Calculated properties

Formula	Space group	Case	Method	Remark	Result
Hf2VCN2	P3m1	(11-20) surface, 6.3 Å film	r2SCAN	-	density of states within about 0.2 eV of the Fermi level 0.481 states/eV per atom
Ti2Fe	I4/mmm	(001) slab, thickness t = 9.4 Å	r2SCAN+rVV10	doubtful	density of states within about 0.2 eV of the Fermi level 0.808 states/eV per atom; spin polarisation near the Fermi level 8.45 %; largest spin moment on one atom 1.460 μB
Au4Cu	I4/m	-	TM	-	density of states within about 0.2 eV of the Fermi level 0.286 states/eV per atom
Ca2Cu2PAs	P-6m2	-	r2SCAN	-	density of states within about 0.2 eV of the Fermi level 0.085 states/eV per atom
HfAg	P4/nmm	(001) slab, thickness t = 13.1 Å	GAM	-	density of states within about 0.2 eV of the Fermi level 1.254 states/eV per atom
Ru4Ni	Immm	(001) slab, thickness t = 13.1 Å	r2SCAN	-	density of states within about 0.2 eV of the Fermi level 1.050 states/eV per atom
Ba5AgZn4	P4/mmm	-	optB88-vdW	-	density of states within about 0.2 eV of the Fermi level 0.785 states/eV per atom
LaScPd2Ga2	P-3m1	(10-10) slab, thickness t = 15.4 Å	r2SCAN+SOC	-	density of states within about 0.2 eV of the Fermi level 0.735 states/eV per atom
BaMgCu2	P6_3/mmc	-	SOGGA	-	density of states within about 0.2 eV of the Fermi level 0.589 states/eV per atom
NbIr4Al5	P4/mmm	(101) slab, thickness t = 8.7 Å	PBEsol	-	density of states within about 0.2 eV of the Fermi level 0.427 states/eV per atom
Au4AgSn	-	(010) film, ca. 13 Å thick, in the ordered crystal's own setting, outermost Au sites occupied by Co	r2SCAN	-	density of states within about 0.2 eV of the Fermi level 0.363 states/eV per atom; spin polarisation near the Fermi level -13.73 %; largest spin moment on one atom 1.966 μB
Cu5Ge	Cmmm	(100) slab, thickness t = 3.6 Å	HSE06	doubtful	density of states within about 0.2 eV of the Fermi level 0.253 states/eV per atom